Simulation summary

Crystal	Symmetry	Case	Functional	Formation energy [eV/atom]	experiment
Sr3Ga2O6	R-3	-	PBE0	-2.48	-
Mg4ZnO5	C2/m	-	HSE06+D3	-2.66	-
ThRu₃C	Pm3̄m, no. 221	-	r2SCAN+rVV10	-0.31	-
AgTe3	Im-3m	-	r2SCAN+rVV10	-0.02	-
La₃AlO₆	Cmc2₁, no. 36	-	DFT-r2SCAN	-3.64	-
Li₂Pd₅Si	Cmcm, no. 63	-	DFT-r2SCAN	-0.47	-
NaGeP	P6₃mc, no. 186	-	r2SCAN+rVV10	-0.37	-
PrNiGe₃	Cmmm, no. 65	-	DFT-r2SCAN	-0.63	-
TlY(BO3)2	R-3	-	DFT-HSE06	-2.41	-
skutterudite Rh₂Ge₃S₃	-	-	DFT-r2SCAN	-0.61	-
Cd₈Ga₈BiP₇S₈	P1, no. 1	-	r2SCANh	-0.62	-
Sc2ZrTe4	C2/m	-	DFT-r2SCAN	-1.30	-
Hf2TaMn3	Pbcm	-	r2SCAN+rVV10	-0.12	-
Ag16HgZn7Si8Se32	I-4	-	r2SCANh	-0.50	-
Mg3BN3	P63/mmc	-	r2SCAN0	-1.04	-
Ta₉Nb₁₈CoB₃₆	Imm2, no. 44	treated as non-magnetic	DFT-r2SCAN	-0.72	-
HfTi15N16	Im-3m	-	DFT-r2SCAN	-1.93	-
CdZnSi2As4	I-4	-	DFT-r2SCAN	-0.23	-
Hf₄CuGe₄	C2/m, no. 12	-	DFT-r2SCAN	-0.64	-
Ca₇Ce₈Re₈AuH₄₈	R3m, no. 160	-	DFT-r2SCAN	-0.56	-
ThBi	Pm3̄m, no. 221	-	DFT-r2SCAN	-0.66	-
Se	R-3	-	r2SCAN+rVV10	0.02	Se (amorphous): formation enthalpy 0.052 eV/atom (298 K, glassy)
Cs₁₆Ag₇Nd₈VBr₄₈	I4/mmm, no. 139	-	HSEsol	-1.75	-
Hf₆Co₁₆Ge₇	Fm3̄m, no. 225	-	DFT-r2SCAN	-0.39	-